Simulation summary

The (311) surface of CrRh3 in Pm-3m (5.6 Å film) was studied in PET-OMat-S (machine-learned potential), where its γ$_{surf}$ equals 2.6 J/m2.
Within HSE06, the Ba$_2$PdAu$_6$Si(10$\bar{1}$0) surface in R$\bar{3}$m (7.6 Å thick film) (remark: doubtful: it includes the strain energy of another functional's geometry) is found to have a γ$_{surf}$ of 0.7 J/m2.
the PdNi$_3$(11$\bar{2}$0) surface in R$\bar{3}$m (6.4 Å thick film) was studied in vdW-DF2 (remark: doubtful: it includes the strain energy of another functional's geometry), where its γ$_{surf}$ equals 1.2 J/m2.
Within PET-OMat-S (machine-learned potential), the Mg$_3$VRh$_4$(110) surface in P4/mmm (10.8 Å thick film) is found to have a γ$_{surf}$ of 1.6 J/m2.
Within MS0, the BaAgSi(11$\bar{2}$0) surface in P6$_3$/mmc (8.7 Å thick film) (remark: doubtful: it includes the strain energy of another functional's geometry) is found to have a γ$_{surf}$ of 0.8 J/m2.
Within MS0, the (11-20) surface of GaAl5 in P-6m2 (4.3 Å film) (remark: doubtful: it includes the strain energy of another functional's geometry) is found to have a γ$_{surf}$ of 1.0 J/m2.
Within r2SCAN, the Ta$_6$Ni$_7$(10$\bar{1}$1) surface in R$\bar{3}$m (12.3 Å thick film) is found to have a γ$_{surf}$ of 3.0 J/m2.
Within HSE06, the (100) surface of Mn2Pt5Zn in Pbam (10.9 Å film) (remark: doubtful: it includes the strain energy of another functional's geometry) is found to have a γ$_{surf}$ of 2.0 J/m2.
the TiNiCuAl(110) surface in F$\bar{4}$3m (10.4 Å thick film) was studied in PET-OMat-S (machine-learned potential), where its γ$_{surf}$ equals 1.8 J/m2.
Within PET-OMat-S (machine-learned potential), the Mg$_2$Zn$_3$SSe$_4$(100) surface in Imm2 (8.0 Å thick film) is found to have a γ$_{surf}$ of 0.4 J/m2.
The (110) surface of RuPt3 in P4/mmm (3.9 Å film) was studied in PET-MAD-S 1.6 (machine-learned potential), where its γ$_{surf}$ equals 2.2 J/m2.
The (110) surface of Nb5W3 in P4/mmm (11.4 Å film) was studied in r2SCAN+SOC, where its γ$_{surf}$ equals 2.7 J/m2.
Within rVV10, the Zr$_2$CoNi(100) surface in P2$_1$/m (9.8 Å thick film) (remark: doubtful: it includes the strain energy of another functional's geometry) is found to have a γ$_{surf}$ of 1.8 J/m2.
the KLiO(010) surface in Cmce (9.5 Å thick film) was studied in r2SCAN, where its γ$_{surf}$ equals 1.0 J/m2.
the Nb$_2$Au(100) surface in P4/nmm (5.0 Å thick film) was studied in r2SCAN+rVV10, where its γ$_{surf}$ equals 2.5 J/m2.
Within HSE06, the (001) surface of ZrCrB in P4/nmm (13.4 Å film) (remark: doubtful: it includes the strain energy of another functional's geometry) is found to have a γ$_{surf}$ of 1.8 J/m2.
the Ba$_3$Sr$_2$Ca(100) surface in Cmmm (9.9 Å thick film) was studied in optB88-vdW (remark: doubtful: it includes the strain energy of another functional's geometry), where its γ$_{surf}$ equals 0.4 J/m2.
The (11-20) surface of Y2NiAs2 in P63/mmc (4.0 Å film) was studied in r2SCAN, where its γ$_{surf}$ equals 1.3 J/m2.
The (100) surface of CdSbSe2I in C2/m (13.5 Å film) was studied in r2SCAN, where its γ$_{surf}$ equals 0.2 J/m2.
Within r2SCAN, the Sr$_2$ScZrO$_6$(010) surface in P2$_1$/c (8.7 Å thick film) is found to have a γ$_{surf}$ of 1.2 J/m2.
Within MACE-MPA-0 (machine-learned potential), the NaO(110) surface in Cmce (6.4 Å thick film) is found to have a γ$_{surf}$ of 0.5 J/m2.
The (101) surface of Ti4GeSi in P4/mcc (5.8 Å film) was studied in N12 (remark: doubtful: it includes the strain energy of another functional's geometry), where its γ$_{surf}$ equals 2.3 J/m2.
Within MACE-MPA-0 (machine-learned potential), the ScInN$_2$(11$\bar{2}$0) surface in P3m1 (3.6 Å thick film) is found to have a γ$_{surf}$ of 1.2 J/m2.
the Au$_3$Ag$_4$(001) surface in C2/m (12.5 Å thick film) was studied in r2SCAN+rVV10, where its γ$_{surf}$ equals 1.2 J/m2.